Calculated properties

Formula & Case & Functional & Result \\
\hline
gaseous SMe⁺ & singlet, rearranged, cation of: methanethiyl radical & ωB97X-D3(BJ) & minimum interatomic separation between C and H 1.087 Å; r(C-S) 1.609 Å \\
gaseous CH3CH2NCH2 & - & PBE0-D3(BJ) & smallest C-H internuclear separation 1.090 Å; upper end of the C-H bond length range 1.10 Å; smallest C-N internuclear separation 1.260 Å; upper end of the C-N bond length range 1.44 Å; C-C distance 1.52 Å \\